Within PBEsol, As substituting for Se (site 2 of 2) in ZnIn2S2Se2 in P1 (1 in 10) is found to have a substitution energy of 1.78 eV.

Within MACE-MPA-0+D3(BJ) (machine-learned potential), Sc-site Ca (Ca$_{Sc}$) in Sc$_3$IrO$_6$ (scandium iridium oxide) in R$\bar{3}$, rhombohedral (1 out of 12) is found to have a substitution energy of 1.45 eV.